Simulation summary

We ran PBEsol on AlIn3S4Se2 (Cm, no. 8) and found that its static permittivity is 8.2. When CsVOBrCl3 (P1, no. 1) (-1% isotropic strain within the (100) plane) is calculated with PBEsol (remark: doubtful), the static permittivity is 7.6. We ran PBEsol on Al3InP3Sb (Pmm2, no. 25) (remark: doubtful) and found that its static permittivity is 12.3. When Zn2AlGa3O8 (R-3m, no. 166) is calculated with r2SCAN+D4, the static permittivity is 9.9.